Crystal, System, Functional, Remark, "E_B(Pt 4f7/2) (E_F = 0, calibrated to one experimental line) [eV]", ΔBE(Pt 4f7/2) vs. the substrate peak [eV]
pristine Pt(111), "surface Pt atom (bonded to 9 Pt, and to C of the adsorbate; 0.1 Å above the adsorbate-free surface's top heavy atom; one of 2 alike) beside the adsorbed product of the step Ni(CO)4 → Ni(CO)3* + CO*, coverage = 0.94/nm2", RPBE ΔSCF on r2SCAN+rVV10 geometries, "its lab check passed, but had no case like this; the program warned about the relaxation's electronic state; the product may have lower forms", 71.19, 0.12